Q: What does r2SCAN meta-GGA give for a neutral H interstitial in Ni5InTe [P4/mmm] (28-atom cell, from the pure elements)?
A: The formation energy is 0.1 eV.

Q: What does rev-vdW-DF2 give for a neutral Mo vacancy (site 2 of 4) in Mo4S2SeTe5 [P3m1] (36-atom cell, from the pure elements) (remark: doubtful: two programs disagree under rev-vdW-DF2)?
A: The formation energy is 3.5 eV.